Within r²SCAN, Fe1 Ni1 Sb2 Zr2 (I-42d, #122) is found to have a m* of holes parallel to the (001) plane of 1.3 m_0 and a hole effective mass along [001] of 13 m_0.
La4Cu3MoO12 (P21/m) was studied in r²SCAN, where its hole mass along the b-axis equals 6.6 m_0 and its hole effective mass along [001] equals 8.8 m_0.
Cs2MgGeTe4 (I-42m) was studied in r2SCAN+rVV10, where its m* of holes parallel to the (001) plane equals 0.83 m_0 and its hole effective mass along [001] equals 1.0 m_0.
O6 Rb2 Se2 Zn1 (R-3m, #166) was studied in r²SCAN, where its m* of holes parallel to the (001) plane equals 5.4 m_0.
Within r2SCAN+rVV10, Cs2 S6 Sb2 Sn1 (P-3, #147) is found to have a m* of holes parallel to the (001) plane of 1.6 m_0 and a hole effective mass along [001] of 31 m_0.
Within r2SCAN+rVV10, C18H16O6 (P-1, #2) is found to have a hole mass 20° off the a-axis of 2.1 m_0 and a hole effective mass m_h* at 5° to the [10−1] axis of 9.1 m_0.
Within r2SCAN+rVV10, Rb2BeTiSe4 (Fddd) is found to have a hole effective mass along the a axis of 0.58 m_0, a hole mass along the b-axis of 1.0 m_0 and a hole effective mass along [001] of 11 m_0.
KNaMoBr6 (P-31c) was studied in r2SCAN+U+rVV10, where its m* of holes parallel to the (001) plane equals 3.3 m_0 and its hole effective mass along [001] equals 2.3 m_0.
EuO(NO3) (Aem2) was studied in r2SCAN+rVV10, where its hole mass along the b-axis equals 1.1 m_0 and its hole effective mass along [001] equals 3.3 m_0.
Br1 La1 O4 S1 (C2/m, #12) was studied in r²SCAN, where its hole effective mass along [001] equals 0.39 m_0.
Within r²SCAN, Cr1 Cu1 Hf1 S4 (Imma, #74) is found to have a hole mass along the b-axis of 0.72 m_0, a hole effective mass along [001] of 0.90 m_0 and a hole effective mass along the a axis of 0.90 m_0.
Within r²SCAN, At1 H2 La1 (Pmmn, #59) is found to have a hole effective mass along the a axis of 0.33 m_0, a hole mass along the b-axis of 1.1 m_0 and a hole effective mass along [001] of 2.3 m_0.
Fe5 O15 Sr6 (P1, #1) was studied in r2SCAN+U, where its hole effective mass m_h* at 14° to the [11−1] axis equals 6.0 m_0, its hole effective mass m_h* at 13° to the [101] axis equals 10 m_0 and its hole effective mass m_h* at 12° to the [1−1−1] axis equals 14 m_0.
Within r²SCAN, RaFe2OS2 (Pmmn) is found to have a hole effective mass along the a axis of 6.9 m_0, a hole mass along the b-axis of 20 m_0 and a hole effective mass along [001] of 21 m_0.
Within r²SCAN, Cd1 O24 P6 Zr4 (R-3, #148) is found to have a m* of holes parallel to the (001) plane of 2.1 m_0 and a hole effective mass along [001] of 36 m_0.
Ba2 Cu5 S6 Y1 (C2/m, #12) was studied in r²SCAN, where its hole mass along the b-axis equals 0.50 m_0, its hole effective mass at 9 degrees from the direction perpendicular to the ab plane equals 1.6 m_0 and its hole mass 9° off the a-axis equals 3.4 m_0.
F8 Sc2 Sr1 (C2/m, #12) was studied in r²SCAN, where its hole effective mass m_h* at 9° to the [10−1] axis equals 4.9 m_0, its hole mass along the b-axis equals 8.8 m_0 and its hole effective mass m_h* at 18° to the [101] axis equals 19 m_0.
Within r2SCAN+rVV10, C12H8FN2O2V (P-1) is found to have a hole mass 5° off the a-axis of 3.9 m_0, a hole effective mass m_h* at 7° to the [01−1] axis of 8.1 m_0 and a hole effective mass m_h* at 22° to the [011] axis of 19 m_0.
zirconium(IV) oxide (ZrO2) (C2/m, #12) was studied in r²SCAN, where its hole effective mass m_h* at 16° to the [101] axis equals 3.8 m_0, its hole mass along the b-axis equals 6.7 m_0 and its hole effective mass m_h* at 19° to the [10−1] axis equals 14 m_0.
Within r2SCAN+rVV10, O6 Sn3 W1 (C2/c, #15) is found to have a hole mass along the b-axis of 3.3 m_0, a hole effective mass at 20 degrees from the direction perpendicular to the ab plane of 3.3 m_0 and a hole mass 20° off the a-axis of 14 m_0.
Within r2SCAN+rVV10, F6 H2 Pb1 (C2/c, #15) is found to have a hole effective mass at 5° from the c axis of 9.2 m_0, a hole mass along the b-axis of 9.6 m_0 and a hole effective mass at 5° from the a* axis of 22 m_0.
SrLuSi4N7 (P63mc) was studied in r²SCAN, where its m* of holes parallel to the (001) plane equals 6.2 m_0 and its hole effective mass along [001] equals 0.80 m_0.
Within r2SCAN+rVV10, Ba1 S3 Sr1 Zn1 (Pnma, #62) is found to have a hole effective mass along [001] of 0.79 m_0, a hole effective mass along the a axis of 1.2 m_0 and a hole mass along the b-axis of 4.1 m_0.
Within r2SCAN+rVV10, C8H6AgN3 (P2_1/c, #14) is found to have a hole effective mass at 14° from the c axis of 1.7 m_0, a hole effective mass at 14° from the a* axis of 1.8 m_0 and a hole mass along the b-axis of 4.2 m_0.